Calculated properties

crystal	symmetry	case	functional	remark	result
third transition state of the wet etch of Si by aqueous OH⁻, for cleavage of the Si-Si bond of the cluster SiH(SiH₃)₂-SiH₃	-	no further explicit waters, etchant at 1 mol/L, associative path; at this point: H transfer	ωB97M-V/SMD//B3LYP-D4	-	IAO atomic charge at the Si centre 0.71 e; leaving Si atom charge (IAO) 0.01 e
tungsten (W)	Im3̄m	Sb diffusing by the vacancy mechanism, on W's site, paired with a vacancy of W	PBEsol on r2SCAN geometries	the same calculation in r2SCAN missed its lab check on differences between solutes	activation energy of diffusion with equilibrium vacancies 4.84 eV; diffusion activation energy at constant vacancy concentration 1.42 eV
wurtzite GaN with 8.33% Be and 8.33% Hf on the cation sublattice	-	stress-free, one quasi-random Ga40Be4Hf4N48 cell, single domain	HSE06	not checked against measurements	e33 piezoelectric coefficient 0.97 C/m²; e31 piezoelectric coefficient -0.41 C/m²; e15 piezoelectric coefficient -0.25 C/m²; piezoelectric modulus e31,f of a laterally clamped film -0.71 C/m²
amorphous In-Zn mixed oxide with a molar In-to-Zn ratio of 5:1	-	O atom (bonded to 3 In and 1 Zn; 3.13 Å from the defect) at an O vacancy holding two H (charge +2; as one H on metal and a hydroxyl; the missing O was bonded to 3 In; nearest metals In at 1.9 Å, In at 2.2 Å, In at 2.7 Å, In at 3.1 Å and In at 3.3 Å)	HSE06 on r2SCAN geometries	such values missed their lab check; a learned potential made the glass	¹⁷O C_Q -2.92 MHz
wurtzite GaN with Sr on 8.33% of the cation sites and Sn on 8.33% of the cation sites	-	stress-free, one quasi-random Ga40Sr4Sn4N48 cell, single domain	LDA	the same calculation in r2SCAN+rVV10 missed its lab check	piezoelectric coefficient d33 3.9 pm/V; piezoelectric coefficient d31 -2.0 pm/V; piezoelectric coefficient d15 -4.9 pm/V; d33,f piezo coefficient of a clamped thin film (c-axis direction) 2.60 pm/V
monoclinic HfO2	P21/c	F on O's site next to Sc on Hf's site, charge 0, on the O site with 3 Hf at 2.04 to 2.14 Å, atom: Sc with 6 O at 2.05 to 2.31 Å and 1 F at 2.19 Å, part of the defect	r2SCAN	-	ground-state partial charge on scandium from Bader analysis 2.12 e
amorphous In-Ga mixed oxide with a molar In-to-Ga ratio of 1:5	-	Ga atom (bonded to 4 O at 1.78 to 1.88 Å), defect-free, quenched sample 6	LAK on r2SCAN geometries	such values missed their lab check; a learned potential made the glass	nuclear quadrupole coupling constant C_Q of ⁷¹Ga -15.9 MHz
fcc Cu Σ17(410)[001] STGB with a solute Au atom	-	one solute atom per 0.79 nm²	r2SCAN	not checked against measurements	surface segregation energy from a substitutional site in bulk Cu, solute at its most stable site on either fracture surface (negative if bound) -0.69 eV
decomposition of AlH(CH₃)₂* to AlH(CH₃)* + CH₃* on Cl-covered Al/Sc-terminated Al₃Sc(111) at 8.6 Cl/nm²	-	1.16 nm² cell	r2SCAN+rVV10//rev-vdW-DF2	the same calculation in rev-vdW-DF2 missed its lab check on clean surfaces' barriers; it binds differently on the clean surface	E_TS(covered) − E_TS(clean), both relative to the gas phase 1.00 eV
thermal ALD of NiSi on Ni/Si-terminated NiSi(111) from Ni(EtCp)2, then SiH4	-	doses: 10 Pa for 2 s then 100 Pa for 10 s, with 5 s purges	a mean-field microkinetic model on r2SCAN+rVV10//rev-vdW-DF2 (worse than guessing on published processes)	this model missed its lab check; growth from the precursor alone may be false; the model has no sink for the precursor's carbon, so any that stays limits growth; no growth of NiSi, with solid SiC favoured; that may be false, as this functional puts deposition too far uphill	net per-cycle Ni growth at 400 °C 0.00 atoms/nm²; net per-cycle Si growth at 400 °C 0.00 atoms/nm²
amorphous In-Ga mixed oxide with a molar In-to-Ga ratio of 1:1	-	Ga atom (bonded to 5 O at 1.81 to 2.09 Å), defect-free, quenched sample 8	LAK on r2SCAN geometries	such values missed their lab check; a learned potential made the glass	nuclear quadrupole coupling constant C_Q of ⁷¹Ga -15.5 MHz
gaseous MoSCl	-	name: chlorosulfidomolybdenum	binary-encounter-Bethe (BEB) theory on G0W0 levels//ωB97X-D3(BJ)	not checked against measurements	total cross section for ionization by electron impact at 10 eV 0.161 Å²; total cross section for ionization by electron impact at 12 eV 0.985 Å²; total cross section for ionization by electron impact at 15 eV 3.23 Å²; total cross section for ionization by electron impact at 20 eV 6.40 Å²; total cross section for ionization by electron impact at 30 eV 10.2 Å²; total cross section for ionization by electron impact at 50 eV 12.7 Å²
cubic scandium oxide	Ia3̄	Cuᵢ diffusion, path: the lowest for long-range travel, charge +2	PBEsol	a rival form or path lies close; not checked against measurements	volume of migration, defined as +∂E_m/∂p 1.7 Å³
amorphous In-Zn oxide (In:Zn = 1:2)	-	O atom (neighbours Zn at 1.89 Å (which has 3 O), Zn at 2.07 Å (4 O), In at 2.29 Å (6 O), In at 2.32 Å (5 O); 2.3 Å from the defect) at an O vacancy (charge 0; the missing O was bonded to 5 Zn; nearest metals Zn at 1.7 Å, Zn at 1.8 Å, Zn at 2.0 Å, Zn at 2.1 Å and Zn at 2.5 Å), 1 eV broadening, energy scale calibrated to ZnO's measured peak	r2SCAN with half a core hole	such values missed their lab check; a learned potential made the glass; it may ionize in a larger cell	oxygen K-edge XAS onset (0.25 Mb cross-section threshold) 531.23 eV; centre of gravity of the oxygen K-edge X-ray absorption spectrum over 528–548 eV 538.30 eV; O K-edge NEXAFS peak position (1st of 3) 533.5 eV; energy of the 2nd of 3 maxima in the oxygen K-edge X-ray absorption spectrum 538.2 eV; E_peak (O K-edge absorption, peak 3 of 3) 544.7 eV
an intermediate of the gas-phase ligand exchange WO2Cl2 + BBr3 → WO2BrCl + BBr2Cl	-	singlet, whose only reacting bonds are the old W-Cl and the new W-Br, off the path	r2SCAN-D4//ωB97X-D3(BJ)	not checked against measurements	relative enthalpy at 298 K (vs. separated reactants) -101.4 kJ/mol
adsorbate-free Mo (110) facet	-	surface Mo atom (bonded to 10 Mo, and to C of the adsorbate; level with the adsorbate-free surface's top heavy atom) beside intact adsorbed Hf(NEt2)4, coverage 0.65 per nm²	r2SCAN+rVV10	-	minimum bond distance r_min(Mo–Mo) 2.66 Å; maximum bond distance r_max(Mo–Mo) 3.16 Å; distance from surface Mo to the bonded C atom of the adsorbate 2.66 Å
rutile tin dioxide	P4₂/mnm	Sn-site Zn, charge +1, spin 3/2, about Cs symmetry, nucleus: O with 2 Sn at 2.15 to 2.16 Å and 1 Zn at 2.36 Å, with the most spin, mean of 2 alike	PBEsol on HSE06 geometries	a lower, rearranged state exists; not a gapped ground state in this method	isotropic part of the ¹⁷O hyperfine tensor -7.15 MHz; ¹⁷O anisotropic hfi parameter (A∥ − a)/2 -29.7 MHz; C_Q(¹⁷O) -6.93 MHz; local spin population from Voronoi analysis 0.629 electrons
Nb4N3	I4/mmm	Ta on Nb's site, the lowest of the inequivalent sites, rich limits set by the pure elements or spontaneous vacancies, ignoring other compounds	optB86b-vdW on r2SCAN geometries	not checked against measurements	defect formation energy of dissolved Ta, Nb-rich chemical potentials, bulk Ta reference 0.06 eV; defect formation energy of dissolved Ta, N-rich chemical potentials, bulk Ta reference -1.95 eV
titanium (Ti)	P6₃/mmc	Os impurity	PBEsol on r2SCAN geometries	the same calculation in r2SCAN missed its lab check on differences between solutes; this route is in doubt	activation energy for vacancy-mediated diffusion at equilibrium, referenced to the most stable site 2.83 eV
reaction Ni(CH2CHCH2)(Cp)* → Ni(CH2CHCH)(Cp)* + H* on Ni-terminated δ-Ni2Si(100) (axes b < a < c) precovered with 4.8 I per nm²	-	1.05 nm² cell	rev-vdW-DF2	the barrier may be too high, as the path starts above the reactants' lowest state; the layer rearranges into a higher form than its reference, and a lower one may exist	d_TS(C-H), breaking bond 1.67 Å; magnitude of the TS imaginary frequency with the slab atoms held fixed 873 1/cm; net charge on the adsorbate at the saddle point (Bader partitioning) -0.48 e; zero-point energy contribution to the forward activation barrier -0.15 eV
gaseous PCl3	-	name: phosphorus trichloride	binary-encounter-Bethe (BEB) theory on G0W0 levels//ωB97X-D3(BJ)	not checked against measurements	incident electron energy at maximum ionization cross section 68 eV
interstitial H near SiO₂ on polar Al₀.₂₅Ga₀.₇₅N faces	-	4.8 Å into the Al0.25Ga0.75N from interface 2, the N face, (000-1), of Al0.25Ga0.75N against SiO2, bonded to 1 N at charge +1, bonded to 3 Al at charge -1	r2SCAN	one site in one model; one charge is only metastable; the same calculation in HSE06 missed its lab check	(+1/0) charge transition level above the VBM of Al₀.₂₅Ga₀.₇₅N 3.09 eV
RuO₄ on the (101) face of fluorinated anatase TiO₂ with 5.2 terminal F and 5.2 bridging F per nm²	-	coverage 0.86 per nm², intact	r2SCAN+rVV10	-	shortest nonbonded O···Ti distance between adsorbate O and surface Ti 3.57 Å; largest change in Ru–O bond distance upon adsorption 0.004 Å
BN	F-43m	interstitial Sn, in the lowest form on its migration path	HSE06	a rival form or path lies close; not checked against measurements	lowest diagonal component of the elastic dipole tensor in its principal axes, for charge state +2 and a Fermi level at the valence band edge (positive if it swells the crystal) 52.5 eV; middle eigenvalue of the elastic dipole tensor, charge state +2, E_F at the valence band maximum (positive for lattice expansion) 58.5 eV; highest elastic dipole principal value for the defect with charge +2, Fermi level at the top of the valence band (expansion positive) 88.8 eV